Calculated properties

| Compound | Space group | Functional | Mean distance from Ce to its 9 nearest neighbours [Å] |
|---|---|---|---|
| In2Ce2La | Imm2 | DFT (PBEsol) | 3.282 |